First-principles data

## Ca2OTe [P4/nmm]
DFT (PBEsol) results
compression modulus: 57 GPa

## Sr4PbTe4Se [Cm]
MACE-MPA-0 (machine-learned potential) results
compression modulus: 36 GPa

## Ta2WN3 [Cm]
DFT (PBEsol) results
compression modulus: 377 GPa

## CdMg$_{4}$SSe$_{4}$ [I$\bar{4}$m2]
DFT (PBEsol) results
compression modulus: 50 GPa

## Mg$_{2}$AgAlS$_{4}$ [I$\bar{4}$2m]
DFT (PBEsol) results
compression modulus: 65 GPa

## WNiGa [P$\bar{6}$2m]
DFT (PBEsol) results
compression modulus: 232 GPa

## NiCuS$_{2}$ [P$\bar{4}$m2]
r²SCAN+rVV10 results
compression modulus: 37 GPa

## Ba2SnS4 [P21/m]
DFT (PBEsol) results
compression modulus: 31 GPa

## ordered Ta$_{0.5}$Nb$_{0.5}$Mo$_{2}$ [P$\bar{3}$m1]
DFT (PBEsol) results
compression modulus: 252 GPa

## Mo$_{2}$NbIr [P4$_{2}$/mmc]
SevenNet-l3i5 (machine-learned potential) results
compression modulus: 264 GPa

## BaSrCa$_{2}$S$_{8}$ [P2]
DFT (PBEsol) results
compression modulus: 45 GPa

## ordered Cs$_{0.5}$Rb$_{1.5}$Te [P$\bar{4}$m2]
SevenNet-l3i5 (machine-learned potential) results
compression modulus: 11 GPa

## SrCaZnGa [F-43m]
HSEsol results
compression modulus: 35 GPa

## VIr3 [Pm-3m]
PET-OMAD-S (machine-learned potential) results
compression modulus: 323 GPa

## Rb2AgAuTe2 [P-6m2]
hybrid DFT (HSE06) results
compression modulus: 26 GPa

## Na2InAsI6 [R3, rhombohedral]
PET-OMAD-S (machine-learned potential) results
compression modulus: 15 GPa

## Hf5Pd3 [P4/mmm]
SevenNet-0 (machine-learned potential) results
compression modulus: 151 GPa

## Sc2MnRu2Sn [P-3m1]
MACE-MPA-0 (machine-learned potential) results
compression modulus: 128 GPa

## magnesium telluride [F$\bar{4}$3m]
PET-OMAD-S (machine-learned potential) results
compression modulus: 41 GPa

## Nb$_{2}$Ta [C2/m]
hybrid DFT (HSE06) results
compression modulus: 189 GPa

## Ni3In2Ag [P6/mmm]
MACE-MPA-0 (machine-learned potential) results
compression modulus: 94 GPa

## BiSbSSe2 [P3m1]
DFT (LDA) results
compression modulus: 39 GPa

## LiVSe$_{3}$ [Cm]
optB88-vdW results
compression modulus: 25 GPa

## HfGeO4 [I41/amd]
SevenNet-l3i5 (machine-learned potential) results
compression modulus: 203 GPa
measured: HfGeO4 (I41/a): bulk modulus = 242 GPa